First-principles data

With DD-PBE0 on HSE06 geometries, we obtain for an yttrium vacancy complexed with a nitrogen-on-oxygen substitution in cubic yttrium(III) oxide [Ia-3] (-3 charge state, spin-1/2, at the Y site with 6 O neighbors at an average distance of 2.28 Å, near-C1 symmetry) a sum of N atomic spin populations of 0.91 electrons, a sum of O atomic spin populations of 0.07 electrons and a sum of Y atomic spin populations of 0.02 electrons.